Calculated properties

the aqueous cleavage of the Sc-O bond of ScCl2(H2O)-OSc(OH)2(H2O) (a cluster model of Sc2O3) by HF2⁻, 3 further explicit waters, etchant at 1 mol/L, a path on which the metal first binds the new group | PBE0-D3(BJ)/SMD//B3LYP-D4 (remark: this method missed its lab check; includes the metal's uptake of water; the metal may hold too few waters; forms with a further bridge, which can be much lower, were left out) | G(reactant complex) − G(separated reactants) at 25 °C: -88.1 kJ mol⁻¹ | free energy of the Sc–F bond-forming transition state TS1 relative to the isolated reactants at 25 °C: -58.5 kJ mol⁻¹ | Gibbs free energy of the first intermediate (bond intact, new non-water ligand on the metal) relative to the separated reactants at 25 °C: -115.3 kJ mol⁻¹ | ΔG_TS2 relative to the free reactants (Sc-F bond forming, T = 25 °C): -90.4 kJ mol⁻¹ | free energy of intermediate 2, with the bond unbroken and a new non-aqua ligand on the metal centre, relative to the isolated reactants at 25 °C: -137.4 kJ mol⁻¹ | ΔG(TS3, 2 H transfers) vs. separated reactants at 25 °C: -106.2 kJ mol⁻¹